DFT results

[r2SCAN+U] MnTiO3-II, (01-15) slab: γ_surf = 1.26 J m⁻²
[r2SCAN+rVV10] Ba5Bi2O2 (space group P4/mmm), (112) surface: γ_surf = 0.59 J m⁻²
[r2SCAN] Ti5C4O (space group R-3m), (0001) surface: γ_surf = 1.38 J m⁻²
[r2SCAN] Ho3Rh3Ga8 intermetallic (space group Immm), (010) slab: γ_surf = 1.44 J m⁻²
[r2SCAN] Th4CN3 (space group I4/mmm), (105) slab: γ_surf = 1.41 J m⁻²
[r2SCAN+U] Ca6AlCr3Si6O24 (space group C2/c), (10-1) surface: γ_surf = 1.67 J m⁻²
[r2SCAN] TbMn4Si2 (space group P42/mnm), (110) surface: γ_surf = 1.72 J m⁻²
[r2SCAN] defect chalcopyrite CdGa2Se4 (space group I-4), (102) slab: γ_surf = 0.50 J m⁻²
[r2SCAN] SrZnAsF (space group P4/nmm), (101) slab: γ_surf = 0.69 J m⁻²
[r2SCAN] C14 Ta2Ni3Si, (20-21) slab: γ_surf = 2.70 J m⁻²
[r2SCAN] Nb2MnFe3 intermetallic (space group P63/mmc), (11-21) slab: γ_surf = 2.69 J m⁻²
[r2SCAN+rVV10] Ag2MgSnS4 (space group P-42m), (001) surface (remark: may be polar): γ_surf = 1.24 J m⁻²
[r2SCAN] Ba2SrUO6 (space group P21/c), (001) surface: γ_surf = 0.86 J m⁻²
[r2SCAN] Li3RuO4 (lithium ruthenium oxide) (space group P2/c), (121) slab: γ_surf = 1.08 J m⁻²
[r2SCAN] double perovskite Sr2YIrO6 (space group P21/c), (11-1) slab: γ_surf = 1.24 J m⁻²
[r2SCAN] Pr12Ni6Ge (praseodymium nickel germanide) (space group Im-3), (110) slab, ISPIN = 1 (remark: perhaps lowered by a distortion): γ_surf = 0.88 J m⁻²
[r2SCAN] HfTa3Si2 (hafnium tantalum silicide) (space group Fmm2), (111) slab: γ_surf = 2.61 J m⁻²
[r2SCAN] Er3Pd8Sb4 (space group Fm-3m), (210) surface: γ_surf = 1.19 J m⁻²
[r2SCAN] double perovskite Ba2NiWO6, (111) slab: γ_surf = 1.02 J m⁻²
[r2SCAN+U] ZnNiGeO4 (space group P4122), (112) slab: γ_surf = 1.57 J m⁻²
[r2SCAN+U] CuCdVO4 (copper cadmium vanadium oxide) (space group Cmcm), (111) slab: γ_surf = 0.72 J m⁻²
[PBEsol] Li2PdIn intermetallic (space group F-43m), (111) slab: γ_surf = 0.83 J m⁻²
[r2SCAN] ErPdIn intermetallic (space group P-62m), (20-21) slab: γ_surf = 1.23 J m⁻²
[PBEsol] Ti4V3 intermetallic (space group R-3m), (01-15) slab: γ_surf = 2.10 J m⁻²